First-principles data

compound & system & method & remark & result \\
\hline
α-cristobalite SiO2(101) with 4.9 single silanols per nm² & recoil ejection of O from the surface, 1.63 nm² slab at 0 K, O launched along the outward normal from 1.50 Å below the top atom, 2 bonds to substrate Si & PBEsol on r²SCAN geometries & not checked against measurements & energy to remove a neutral O atom to infinity without relaxation 9.72 eV \\
Si(100)-(2×1), with one OH and one H on each dimer, and every OH on the same side of the row & recoil ejection of Si(OH) from the surface, recoil group: whole Si(OH), direction: outward normal, Si-Si bonds to surface: 3, depth of group's Si below highest atom: 2.04 Å, cell: 1.18 nm², temperature: 0 K & RPBE on r²SCAN geometries & the same calculation in r2SCAN missed its lab check on differences between elements' cohesive energies & E_removal (neutral Si(OH) to infinite separation, unrelaxed) 5.57 eV \\
Si0.5Ge0.5(100)-(2×1), with one H on each dimer atom, then modified (added HF: 1.6 per nm²) & recoil ejection of SiF2 from the surface, kick along the outward normal to the group SiF2 as a whole, which has 1 Si-Si and 1 Si-Ge bonds to the surface and whose Si lies 1.45 Å below the highest atom, 1.22 nm² cell at 0 K & HSE06 on r²SCAN geometries & not checked against measurements & E_removal (neutral SiF₂ to infinite separation, unrelaxed) 3.41 eV \\